Task: estimate the HSE06 + SOC result for p-type conduction in Zn(AsF6)2 [P-1, triclinic] (remark: The holes are so heavy that they may hop rather than move in bands, which the calculation assumes).
Answer: thermoelectric power at 900 K and a carrier density of 1e+18 cm⁻³ 910 μV/K, thermoelectric power at 900 K and a carrier density of 1e+19 cm⁻³ 712 μV/K, thermoelectric power at 900 K and a carrier density of 1e+20 cm⁻³ 513 μV/K and thermoelectric power at 900 K and a carrier density of 1e+21 cm⁻³ 315 μV/K